Q: What does RPBE//rev-vdW-DF2 give for the reaction Mo((CH3)3CN)2(N(CH3)2)2* + H* → Mo((CH3)3CN)2(N(CH3)2)* + HN(CH3)2* on Mo(110) (remark: only an estimate, as no saddle converged)?
A: The transition-state energy relative to the separately adsorbed reactants is 1.48 eV.

Q: What does optB88-vdW//rev-vdW-DF2 give for the reaction of adsorbed EtCp with adsorbed O to form cyclo[C(CHCH3)CHCHCHCH]* and OH* on the Ru(10-11) surface (remark: the same calculation in rev-vdW-DF2 missed its lab check)?
A: The transition-state energy relative to the separately adsorbed reactants is 1.25 eV.

Task: estimate the RPBE//rev-vdW-DF2 result for the reaction Ir(CH2CHCH2)3* + O* → Ir(CH2CHCH2)2(CH2CCH2)* + OH* on the Ir(211) surface (remark: a much lower path may exist).
Answer: transition-state energy relative to the separately adsorbed reactants 2.88 eV

Task: estimate the r2SCAN+rVV10//rev-vdW-DF2 result for the reaction CNC(CH3)NC* + O* → CNC(CH2)NC* + OH* on the Rh(111) surface (remark: the same calculation in rev-vdW-DF2 missed its lab check; the slab's lower magnetic state isn't used).
Answer: transition-state energy relative to the separately adsorbed reactants 1.56 eV